Calculated properties

compound	symmetry	case	functional	remark	result
a free-standing (100) film of 10 cation layers cut from α-PbO2-type (Pbcn) TiO2	-	indexed on a 4.5 × 5.5 × 4.9 Å cell, bare	one-shot HSE06 on r2SCAN+rVV10 orbitals and geometries	this method missed its lab check; the k-mesh can miss a band edge	ionisation energy (from the bulk band edge, mean of both faces) 8.82 eV
α-cristobalite SiO2(101) with 4.9 Si-H per nm²	-	etch step (*O)3SiH + HF(g) + H2O(g) → (*O)3SiF + H2(g) + H2O(g) (HF replacing H, with H2O as the proton's relay), simulation cell of 1.63 nm²	r2SCAN+rVV10	-	lower bound on the transition state's imaginary frequency 426 cm-1
hydrogenated amorphous silicon carbon nitride (SiCN:H) with 21 at.% H (model composition Si46N32C26H28)	-	one NH3 molecule, at the bottleneck of one cell, ring of 8 Si, 3 C and 5 N atoms, centered 1.33 Å from the nearest atom of the unperturbed glass, shortest contact H–H 1.70 Å	r2SCAN+rVV10	the glass is a bond-switching model; bonds of the glass change; for the intact gas, which may also react with the glass; counted from a lower form of the glass; a lower path may be missing	length of the hop over the barrier 2.5 Å; largest net move of an atom of the glass in the hop over the barrier 1.1 Å; barrier of that single hop from its shallower side (at coarser settings) 0.66 eV; barrier of that single hop from its deeper side (at coarser settings) 1.56 eV
layered Ruddlesden-Popper perovskite Sr4Ti3O10	-	(001) film clamped to the lattice of SrVO3, space group Cmce	r2SCAN+rVV10	not checked against measurements	effective coordination number of Ti 5.9; largest displacement of Ti from its ideal site 0.04 Å; largest displacement of O from its ideal site 0.24 Å
interstitial O in a stack of monoclinic HfO2(010) between Mo(110) electrodes with 5.6 more O per nm²	-	9.4×10¹³ defects/cm² in monoclinic HfO2, 6.4 Å from the electrode's outermost atomic layer at interface 1	hybrid DFT (HSE06)	one site in one model; the defect moves or rebonds away from this site	charge state at the electrode's Fermi level -2 e; number of Bader electrons that the electrode gains from the defect -0.85; length of the O atom's shortest bond, to Hf 2.05 Å; Bader charge of the O atom -1.35 e
the gas-phase reaction Al(NMe2)(OiPr)2 → Al(NMe2)(OiPr) + OiPr	-	-	ωB97M-V//PBE0-D3(BJ)	not checked against measurements	bond dissociation enthalpy at 298 K 493.0 kJ/mol; Gibbs energy of reaction at 298 K and 1 bar 435 kJ/mol; Gibbs energy of reaction at 500 K and 1 bar 393 kJ/mol; Gibbs energy of reaction at 700 K and 1 bar 351 kJ/mol
Si	-	complex formed by Ga on a lattice site and interstitial Fe, charge 0, spin 3/2, about C3v symmetry, nucleus: Fe with 9 Si at 2.44 to 2.80 Å and 1 Ga at 2.49 Å, part of the defect and with the most spin	r2SCAN on HSE06 geometries	transition-metal guests' couplings missed their lab check; the orbital term is left out, and may be large	isotropic ⁵⁷Fe hyperfine coupling a -10.0 MHz; axial ⁵⁷Fe hyperfine coupling b (A∥ = a + 2b) 2.62 MHz
the fcc Ir(111) / fcc Al(111) junction	-	listed from the bottom up, strained by up to 1.9%, close-packed rows parallel	PBEsol with spin–orbit coupling + Landauer transport	the same calculation in r2SCAN missed its lab check; an idealized interface	specific resistance 0.842 fΩ m²; mean electron reflection probability (incident from the lower Ir) 61.0 %; mean electron reflection probability (incident from the upper Al) 54.7 %; Landauer conductance per area 0.6873 ×10¹⁵ S/m²
amorphous In-Ga-Zn oxide (In:Ga:Zn = 1:2:1)	-	O atom (bonded to 1 In and 2 Ga; 1.43 Å from the defect) at an O vacancy holding two H (charge +2; as one H on metal and a hydroxyl; the missing O was bonded to 1 Ga and 3 Zn; nearest metals Zn at 1.8 Å, Zn at 1.9 Å, Zn at 2.1 Å, Ga at 2.4 Å and In at 3.4 Å)	LAK on r2SCAN geometries	such values missed their lab check; a learned potential made the glass	quadrupole coupling C_Q of ¹⁷O 4.25 MHz
gas-phase dissociation Hf(OtBu)3 → Hf(OtBu)2 + OtBu	-	-	B2GP-PLYP-D3(BJ)//ωB97X-D3(BJ)	not checked against measurements	bond dissociation energy at 0 K 5.05 eV
atomic Cl adsorbed on Si-terminated CoSi2(111) precovered with 10.8 O per nm²	-	1.12 nm² cell	optB88-vdW//rev-vdW-DF2	the same calculation in rev-vdW-DF2 missed its lab check on clean surfaces; the surface itself rearranges; the layer rearranges into a lower form than its reference; the layer has a lower arrangement that the search missed; may include a further rebuilding of the surface	adsorption energy (negative if bound) -3.86 eV; change in adsorption energy from the clean surface (positive if weaker) -0.70 eV
the gas-phase reaction Ir(MeCp)(chd) + HF → IrF(chd) + MeCpH	-	chd: 1,3-cyclohexadiene	CCSD(T)//PBE0-D3(BJ)	not checked against measurements	reaction enthalpy at 298 K 186.0 kJ/mol
Ru(C5H5)(CO)2Cl (solid)	-	molecular crystal, space group P21/c, Z = 4 in the primitive cell	rev-vdW-DF2	this method missed its lab check on differences between like compounds; melting and decomposition are ignored; this method overstates metal-organics' vapor pressures, on average over tenfold; this functional's sublimation energies depend on the pseudopotentials	log10 of the vapor pressure in Pa (25 °C) -1.2; log10 of the vapor pressure in Pa (50 °C) 0.1; log10 of the vapor pressure in Pa (100 °C) 2.1; log10 of the vapor pressure in Pa (150 °C) 3.7; sublimation temperature at a vapor pressure of 1 Torr 373 K
aqueous-phase scission of the germanium–silicon bond in GeF3-SiH3 (a molecular model for SiGe) by the F⁻ ion	-	extra explicit waters: 3, etchant: 1 M, mechanism: associative	DLPNO-CCSD(T)/CBS//B3LYP-D4 plus ωB97M-V/SMD solvation	this method missed its lab check	Gibbs energy of the reactant complex relative to the separated reactants (25 °C) 42.9 kJ/mol; Gibbs energy of the first intermediate relative to the separated reactants (adduct, 25 °C) -4.3 kJ/mol; Gibbs energy of the second transition state relative to the separated reactants (Ge-O forms, 25 °C) 13.3 kJ/mol; Gibbs energy of the second intermediate relative to the separated reactants (adduct, 25 °C) 17.8 kJ/mol; Gibbs energy of the third transition state relative to the separated reactants (Ge-Si breaks and 2 H transfers, 25 °C) 172.9 kJ/mol; Gibbs energy of the product complex relative to the separated reactants (25 °C) -26.3 kJ/mol
Ni2Si	Pnma	off-center F on Ni's site, the 4c Ni site whose nearest neighbor is Si at 2.32 Å	LAK + defect scattering theory	not checked against measurements	residual resistivity in the dilute limit (averaged over directions) 21.4 μΩ cm per at.%
the reaction Ta(CH3)3* → Ta(CH3)2* + CH3* on Si-terminated TaSi2(10-12)	-	-	harmonic transition-state theory on r2SCAN+rVV10//rev-vdW-DF2	the same calculation in rev-vdW-DF2 missed its lab check on barriers	log10 of the backward rate constant in s⁻¹ (300 °C, per site at unit coverages) 3.4